Simulation summary

At the DFT-r2SCAN level, the Ca_Ga–Gaᵢ center in wurtzite gallium nitride (charge +2, atom: Ca with 6 N at 2.09 to 2.65 Å and 5 Ga at 2.48 to 2.63 Å, part of the defect) shows a Ca Bader charge q (ground state) of 1.29 e.